First-principles data

Task: estimate the r2SCAN+rVV10 result for SrHBr(001) (P4/nmm)/RbLaS₂(10-14) (R-3m).
Answer: work of separation 0.214 J/m², shortest distance across 3.51 Å and interface dipole 0.00846 eV

Q: What does r2SCAN+rVV10 give for Ni₃S₂(10-11) (R32)/TiC(100) (Fm-3m)?
A: The work of separation is 1.60 J/m², the shortest distance across is 1.81 Å and the contact potential is 0.120 eV.

Q: What does r2SCAN+rVV10 give for Fm-3m Au(111) on P-3c1 Mg4Ta2O9(0001) (remark: this method failed a lab check: work of separation)?
A: The work of separation is 0.844 J/m².

Task: estimate the r2SCAN+rVV10 result for SrTiO₃(100) (Pm-3m)/Rb₂Se₃(010) (Cmc2₁).
Answer: work of separation 0.762 J/m², shortest distance across 2.73 Å and interface dipole 1.76 eV

Q: What does r2SCAN+rVV10 give for CuS₂(100) (Pa-3)/TiN(100) (Fm-3m)?
A: The work of separation is 1.47 J/m², the shortest distance across is 2.51 Å and the contact potential is 2.65 eV.

Q: What does r2SCAN+rVV10 give for KF(100) (Fm-3m)/MoO₃(100) (Pnma)?
A: The work of separation is 0.164 J/m², the shortest distance across is 2.83 Å and the interface dipole is -0.198 eV.

Q: What does r2SCAN+rVV10 give for HoTe(100) (Fm-3m)/CuSe₂(101) (Pnnm)?
A: The work of separation is 2.26 J/m², the shortest distance across is 2.72 Å and the contact potential is -1.98 eV.

Task: estimate the r2SCAN+rVV10 result for TlBr(110) (Pm-3m)/CeO₂(110) (Fm-3m), fit 2.
Answer: work of separation 0.659 J/m², shortest distance across 2.55 Å and interface dipole 1.36 eV

Q: What does r2SCAN+rVV10 give for I4/mcm Ir3Si(001) on Cmce Bi2TeO6(010) (remark: this method failed a lab check: work of separation)?
A: The work of separation is 2.66 J/m².

Task: estimate the r2SCAN+rVV10 result for TlCl(100) (Pm-3m)/Bi₂O₂Te(112) (I4/mmm).
Answer: work of separation 0.334 J/m², shortest distance across 2.78 Å and interface dipole -0.254 eV

Task: estimate the r2SCAN+rVV10 result for Pm-3m Ti3InN(100) on P-3m1 Ta2C(01-11).
Answer: work of separation 4.22 J/m², shortest distance across 2.14 Å and contact potential -0.907 eV

Task: estimate the r2SCAN+rVV10 result for P4/mmm MnIr(101) on Fm-3m Rh(111).
Answer: work of separation 5.20 J/m², shortest distance across 2.65 Å and contact potential -0.237 eV

Task: estimate the r2SCAN+rVV10 result for WP₂(010) (Cmc2₁)/ZrS₂(0001) (P-3m1) (remark: this method failed a lab check: work of separation).
Answer: work of separation 0.334 J/m²

Task: estimate the r2SCAN+rVV10 result for Pt(111) (Fm-3m)/Ti₂AlC(0001) (P6₃/mmc), fit 2.
Answer: work of separation 6.36 J/m², shortest distance across 2.44 Å and contact potential 1.06 eV

Q: What does r2SCAN+rVV10 give for RbO(001) (Immm)/BAs(110) (F-43m)?
A: The work of separation is 0.450 J/m², the shortest distance across is 3.50 Å and the interface dipole is -3.32 eV.

Task: estimate the r2SCAN+rVV10 result for F-43m NiMnSb(100) on Fm-3m Cu(100).
Answer: work of separation 2.79 J/m², shortest distance across 2.19 Å and contact potential -0.832 eV